First-principles data

MoOs4W3 (Pmm2)
functional: r²SCAN
atomic volume: 14.9 Å^3/atom

CrB-type CoY
functional: r²SCAN
atomic volume: 20.9 Å^3/atom